Computed values

Ag1 Se1 Y2 (001) in Cmcm, #63, 4.1-Å-thick slab
functional: GGA-PBEsol
density of states within about 0.2 eV of the Fermi energy: 0.849 states/eV per atom

In2 Mg4 N1 (110) in I41/amd, #141, 4.6-Å-thick slab
functional: HSE
density of states within about 0.2 eV of the Fermi energy: 0.248 states/eV per atom

Au1 Bi1, (10-10) thin film, roughly 12 Å in thickness, outermost Bi sites occupied by Sb
functional: r²SCAN
remark: doubtful
density of states within about 0.2 eV of the Fermi energy: 0.378 states/eV per atom

Ni3 Ru4 (100) in C2/m, #12, 8.5-Å-thick slab
functional: MS-PBEl
density of states within about 0.2 eV of the Fermi energy: 1.348 states/eV per atom

Pd3 Te2 (110) in Cmcm, #63, 11.1-Å-thick slab
functional: HSE
remark: doubtful
density of states within about 0.2 eV of the Fermi energy: 0.368 states/eV per atom

Cu1 Rh1 Se4 (100) in P2/m, #10, 9.6-Å-thick slab
functional: GGA-PBEsol
density of states within about 0.2 eV of the Fermi energy: 0.539 states/eV per atom

Ta2PtPd4 in C2/m, (100) surface, 4.4 Å film
functional: DFT-LDA
remark: doubtful
density of states within about 0.2 eV of the Fermi energy: 0.663 states/eV per atom

Ga1 Pd1 Rh1 Zn1 (110) in F-43m, #216, 12.7-Å-thick slab
functional: r²SCAN
density of states within about 0.2 eV of the Fermi energy: 0.324 states/eV per atom

Ba8 Cu1 Ga2 (110) in C2/m, #12, 10.8-Å-thick slab
functional: r2SCAN+SOC
density of states within about 0.2 eV of the Fermi energy: 1.176 states/eV per atom

Cl2 Co2 O4 Sr3, (101) thin film, thickness t ≈ 8 Å
functional: GGA-PBEsol
density of states within about 0.2 eV of the Fermi energy: 0.390 states/eV per atom
spin polarization near the Fermi level: -85.25 %
maximum local spin moment: 2.147 μ_B

Mg1 Sn1 Zr1 (100) in P4/nmm, #129, 10.2-Å-thick slab
functional: r²SCAN
density of states within about 0.2 eV of the Fermi energy: 0.605 states/eV per atom

Au4 Cu1 Pd3 (010) in C2/m, #12, 6.0-Å-thick slab
functional: r²SCAN
remark: doubtful
density of states within about 0.2 eV of the Fermi energy: 0.648 states/eV per atom